First-principles data

Within DFT-PBEsol, an ordered Cd<sub>0.2</sub>Hg<sub>0.8</sub>Te(1 0 0) slab in #119 (4.6 Å film) is found to have an electron affinity of 3.75 eV.

Within rVV10, a nanosheet of In<sub>2</sub>ZrI<sub>6</sub> in #148 (4 layers) is found to have an energy of cleavage of 0.29 J/m².

Re substituting for Al (4-fold site) in rhombohedral Al4C3 in R-3m (1 in 28) was studied in DFT-PBEsol, where its substitution energy E<sub>sub</sub> equals 3.84 eV.

Ag2Cu3Al in P2/m was studied in DFT-PBEsol, where its DOS within ~0.2 eV of E<sub>F</sub> equals 0.281 states/eV per atom, its Hill shear modulus equals 44.47 GPa, its Young's modulus (Voigt–Reuss–Hill average) equals 120.4 GPa, its polycrystalline Poisson's ratio ν (Hill average) equals 0.353, its longitudinal sound velocity v<sub>l</sub> (polycrystalline) equals 4.730 km s⁻¹ and its transverse elastic wave velocity in the polycrystal equals 2.252 km s⁻¹.

A neutral Li interstitial in CdSe in R3m (24-atom cell, Se-rich) was studied in r2SCAN-L (remark: doubtful: it includes the strain energy of another functional's geometry), where its formation enthalpy equals 0.00 eV.

Within DFT-HSE06, a Sc<sub>3</sub>Zr(1 1 0) slab in #123 (9.0 Å film) is found to have a DOS within ~0.2 eV of E<sub>F</sub> of 1.236 states/eV per atom.

Within DFT (LDA), W<sub>4</sub>Rh<sub>5</sub>Zn in #123 is found to have a DOS within ~0.4 eV of E<sub>F</sub> of 0.536 states/eV per atom.

Within DFT-r2SCAN, an As dopant on a Si site (As<sub>Si</sub>) in Co<sub>3</sub>Si in #194 (1 in 6) is found to have an a of 4.910 Å, a c of 3.920 Å, an average of the 12 shortest interatomic distances from the doping site of 2.458 Å and a relative change in volume per atom of 1.027 %.

A thin (101)-oriented layer of CoIn<sub>2</sub> (about 8 Å thick, with Ni for the outermost Co) was studied in DFT-PBEsol, where its mean nearest-neighbour distance equals 2.569 Å, its geometric thickness (center to center of the outermost atoms) equals 6.876 Å and its first-neighbor distance from a substitutional site to the film's host atoms equals 2.531 Å.

HfTiZnN in Cmcm was studied in DFT-PBEsol, where its bulk modulus B equals 170 GPa.

a CaZn<sub>3</sub>Al(1 0 0) slab in #107 (10.4 Å film) was studied in DFT-r2SCAN, where its mean nearest-neighbour distance equals 2.634 Å, its film thickness t from the outermost nuclear positions equals 9.066 Å and its minimum interatomic distance equals 2.462 Å.

a Hf<sub>3</sub>Mo<sub>2</sub>Pd(0 1 0) slab in #65 (20.6 Å film) was studied in HISS, where its E<sub>vac</sub> − E<sub>F</sub> equals 4.64 eV.

a CaMnRuSi<sub>2</sub>(1 0 0) slab in #119 (6.0 Å film) was studied in HISS, where its E<sub>vac</sub> − E<sub>F</sub> equals 4.03 eV.

V<sub>2</sub>FeS<sub>4</sub> in #12 was studied in TPSS, where its total magnetic moment per atom equals 0.28 μB/atom.

Within DFT-r2SCAN, a Sn dopant on an Al site (Sn<sub>Al</sub>) in Ba<sub>3</sub>AlN<sub>3</sub> in #176 (1 in 6) is found to have an a of 8.164 Å, a c of 5.660 Å, an average of the 3 shortest interatomic distances from the doping site of 2.070 Å and a relative change in volume per atom of 0.722 %.

Within HISS, an ordered In<sub>0.2</sub>Al<sub>0.8</sub>As<sub>0.8</sub>Sb<sub>0.2</sub>(11-20) slab in #160 (4.1 Å film) is found to have an ionization potential (IP) of 6.16 eV.

Within DFT-r2SCAN, ordered Zn<sub>0.8</sub>Cd<sub>0.2</sub>S<sub>0.8</sub>Se<sub>0.2</sub> in #82 is found to have a direction-averaged hole mass m<sub>h</sub> (harmonic mean) of 0.369 mₑ and a ΔH<sub>mix</sub> relative to Cd<sub>5</sub>S<sub>4</sub>Se (I-4) and Zn<sub>5</sub>S<sub>4</sub>Se (I-4) of 5.379 meV atom⁻¹.

Within SCAN+rVV10, HoTiGe in #129 is found to have a total magnetic moment per atom of 1.74 μB/atom.

Within PBEsol+DMFT, TiMo<sub>8</sub> in #12 is found to have a calculated energy gap of 0.00 eV.

Within DFT-r2SCAN, a Cu<sub>5</sub>In(1 0 0) slab in #65 (7.6 Å film) (remark: doubtful) is found to have a DOS within ~0.2 eV of E<sub>F</sub> of 0.330 states/eV per atom.

Se substituting for P (4-fold site) in Na3Ca3AlP4 in P63mc (1 in 16) was studied in DFT-r2SCAN, where its substitution energy E<sub>sub</sub> equals -0.19 eV.

Within r2SCAN+D3(BJ), a neutral In vacancy (site 2 of 3) in In3NAsSb in Cm (36-atom cell) is found to have a DOS within ~0.4 eV of E<sub>F</sub> of 0.149 states/eV per atom.

Within WC, a Cu dopant on a Hg site (Cu<sub>Hg</sub>) (next to 4 Te) in Hg<sub>2</sub>ZnSTe<sub>2</sub> in #156 (1 in 8) (remark: doubtful: the moment doesn't fit the electron count, so bands are partly filled on this k-mesh) is found to have a calculated occupied-unoccupied gap of 0.000 eV.

A Mn dopant on a Cu site (Mn<sub>Cu</sub>) in La<sub>2</sub>CuO<sub>4</sub> (lanthanum cuprate) in #64 (1 in 4) was studied in DFT-PBEsol, where its DOS within ~0.4 eV of E<sub>F</sub> equals 0.125 states/eV per atom, its spin polarization near E<sub>F</sub> equals 36.28 %, its net spin magnetic moment per cell equals 4.007 μB and its maximum spin magnetic moment on a single atom equals 3.181 μB.